[r2SCAN ΔSCF on r2SCAN+rVV10 geometries] hydroxylated monoclinic ZrO2(-111) surface (4.5 bridging OH/nm²), surface O atom (bonded to H and Zr; accepting an H bond from S; 0.4 Å above the adsorbate-free surface's top heavy atom) beside intact adsorbed BuSH, coverage 0.75 per nm² (remark: its lab check passed, but had no case like this; at best metastable, as a reacted form is lower; a bond of the surface opens): O 1s core-level binding energy (CLBE, from the surface's pre-adsorption vacuum level, aligned to one measured peak) = 535.62 eV, O 1s core-level shift with respect to the substrate line = 0.96 eV, ΔBE_initial(O 1s) vs. substrate peak = 0.01 eV, final-state term of ΔEB(O 1s) relative to the substrate peak = 0.95 eV
[HSE06 ΔSCF on r2SCAN+rVV10 geometries] clean α-Al2O3(0001) slab, surface O atom (bonded to 3 Al, and to Si of the adsorbate; 0.1 Å below the adsorbate-free surface's top heavy atom; one of 2 alike) beside the adsorbed product of the step SiH3* → SiH2* + H* (earlier: SiH3(NiPr2) dissociates at its bond to NiPr2), coverage 0.73 per nm² (remark: its lab check passed, but had no case like this; the product may have lower forms): O 1s core-level binding energy (CLBE, from the surface's pre-adsorption vacuum level, aligned to one measured peak) = 536.15 eV, O 1s core-level shift with respect to the substrate line = 0.91 eV
[PBEsol ΔSCF on r2SCAN+rVV10 geometries] silanol-terminated SiO2 (α-cristobalite, (101) face) with 4.9 single ≡Si–OH sites per nm², O atom (in CH3O3Zn; bonded to C, O and Zn) of the adsorbed product of the step O-ZnMe* + O3 → O-Zn(OOOMe)* (earlier: ZnMe2 binds at O-H and loses Me as CH4), coverage 0.61 per nm² (remark: its lab check passed, but had no case like this; the product may have lower forms; less sure, as electrons probably drifted into a level that the hole pulls down): O 1s core-level binding energy (CLBE, from the surface's pre-adsorption vacuum level, aligned to one measured peak) = 539.87 eV, O 1s core-level shift with respect to the substrate line = 1.93 eV
[HSE06 ΔSCF on r2SCAN+rVV10 geometries] amorphous HfO2 with 6.7 OH per nm², surface O atom (bonded to 2 Hf, and to Si of the adsorbate; 1.3 Å below the adsorbate-free surface's top heavy atom) beside intact adsorbed SiMe2Cl2, coverage 0.84 per nm² (remark: its lab check passed, but had no case like this; one small patch, and a learned potential made the glass; at best metastable, as a reacted form is lower; a bond of the surface opens): O 1s core-level binding energy (CLBE, from the surface's pre-adsorption vacuum level, aligned to one measured peak) = 535.75 eV, O 1s core-level shift with respect to the substrate line = 1.40 eV